| Formula | Symmetry | System | Functional | Remark | Result |
|---|---|---|---|---|---|
| orthorhombic Cd1 Sc6 Si1 Zn4 | Cmmm, no. 65 | - | PET-MAD-S 1.6 (machine-learned potential) | - | GH 42.15 GPa; aggregate Young's modulus Y (VRH) 106.8 GPa; VRH Poisson's ratio 0.266; polycrystalline P-wave velocity 5.189 km/s; transverse acoustic velocity vT in polycrystalline form 2.928 km/s; Debye temperature from elastic constants 364.0 K |
| BaSnS3 | Cmcm | - | PET-MAD-S 1.6 (machine-learned potential) | doubtful: the cell is unstable against strain in DFT | GH 28.01 GPa; aggregate Young's modulus Y (VRH) 72.54 GPa; VRH Poisson's ratio 0.295; polycrystalline P-wave velocity 4.527 km/s; transverse acoustic velocity vT in polycrystalline form 2.442 km/s; Debye temperature from elastic constants 277.9 K |
| tetragonal Co1 Fe1 Ga1 | I4mm, no. 107 | - | PBEsol | - | cell length a 2.840 Å; lattice constant c 8.582 Å; density 8.853 g/cc; mean NN distance 2.432 Å |
| Sr2Cd3GaSn4 | P-4m2 | - | PBEsol | - | ΔHf -0.34 eV per atom |
| tetragonal osmium tetroxide | I-42m, no. 121 | at 1 gigapascals | rev-vdW-DF2 | - | CBM effective mass 1.84 mₑ |
| trigonal Co1 Mo2 Ni2 Si4 | P3m1, no. 156 | - | PET-OMat-S (machine-learned potential) | - | second-order elastic constant C44 89.74 GPa; VRH Poisson's ratio 0.361; polycrystalline P-wave velocity 6.193 km/s; transverse acoustic velocity vT in polycrystalline form 2.890 km/s; Debye temperature from elastic constants 401.2 K |
| rhombohedral Cr3 Cu2 S8 V1 | R-3m, no. 166 | - | r2SCAN | - | DOS within ~0.4 eV of EF 0.438 states/eV per atom; spin polarization near EF 72.90 %; GH 28.96 GPa; aggregate Young's modulus Y (VRH) 79.09 GPa; second-order elastic constant C11 152.9 GPa; second-order elastic constant C12 75.27 GPa |
| cubic Co1 Ge1 Mn2 | F-43m, no. 216 | at 4 gigapascals | SevenNet-l3i5 (machine-learned potential) | - | atomic volume 11.6 A^3/atom |
| hexagonal K1 Nb1 Se2 | P63/mmc, no. 194 | - | PBEsol | - | ΔHf -1.05 eV per atom |
| orthorhombic ordered In0.5Al0.5N | Pca21, no. 29 | - | LDA | - | atomic volume 12.4 A^3/atom |
| defect chalcopyrite CdAl2Se4 | I-4 | - | r2SCAN | - | CBM effective mass 0.21 mₑ |
| tetragonal Ag2 Li2 S4 Ti1 | I-42m, no. 121 | [001] axis strained uniaxially by +2% | HSE06 | - | calculated energy gap 3.00 eV |
| orthorhombic Au1 La1 S2 | Pnnm, no. 58 | - | r2SCAN | - | CBM effective mass 0.39 mₑ |
| rhombohedral C6 Si5 Sn1 | R3, no. 146 | [0001] axis strained uniaxially by -3% | r2SCAN+rVV10 | - | CBM effective mass 0.33 mₑ |
| monoclinic C6HCl2N3O6 | C2, no. 5 | at 1.5 gigapascals | r2SCAN+D3(BJ) | - | calculated energy gap 2.77 eV |
| orthorhombic Hf1 Nb4 Ta3 | Cmmm, no. 65 | - | MACE-MPA-0 (machine-learned potential) | - | bulk modulus B0 150 GPa |